Simulation summary

* polar orthorhombic (Pca21) HfO2 with Gd on 6.25% of the cation sites and compensating vacancies on 1.56% of the O sites, clamped to the polar phase's (111) plane at +1% biaxial strain, in its own lowest orientation, one quasi-random Hf30Gd2O63 cell: r2SCAN+rVV10 average AIM (Bader) charge of Gd 2.20 e, average AIM (Bader) charge of Hf 2.73 e, average AIM (Bader) charge of O -1.37 e